PBEsol run on RuOs₃P₈ (space group C2/m) finished: B0 = 222 GPa
PET-OMat-S (machine-learned potential) run on TaNbN2 (space group P-6) finished: B0 = 294 GPa
PET-OMAD-S (machine-learned potential) run on GaAl2PAs2 (space group Cm) finished: B0 = 71 GPa
MACE-MPA-0 (machine-learned potential) run on ordered Ga₀.₅Al₀.₅As₀.₅Sb₀.₅ (space group R3m) finished: B0 = 56 GPa
PET-OMat-S+D3(BJ) (machine-learned potential) run on ordered Sn₀.₅Si₁.₅GeN₄ (space group Pm) finished: B0 = 150 GPa
MACE-MPA-0 (machine-learned potential) run on Nb₂TaSr₃O₉ (space group P3̄m1) finished: B0 = 174 GPa
PBE run on In₂AgKSe₂ (space group P3̄m1) finished: B0 = 34 GPa
MACE-MPA-0 (machine-learned potential) run on Al₂InScO₆ (space group R3) finished: B0 = 190 GPa
r2SCAN run on SnGe (space group F-43m) finished: B0 = 55 GPa
SevenNet-l3i5 (machine-learned potential) run on Ru2Ni2SnGeSi2 (space group Pm) (remark: doubtful: it relaxed to a cell whose proportions differ from the given one's by over 8%) finished: B0 = 161 GPa
EAM (force field) run on Pd₃Pt₂ (space group Immm) finished: B0 = 261 GPa
SevenNet-l3i5+D3(BJ) (machine-learned potential) run on InScO₃ (space group R3c) finished: B0 = 167 GPa